When TlLuSe2 in P63/mmc is calculated with r2SCAN, the calculated E_gap is 1.03 eV.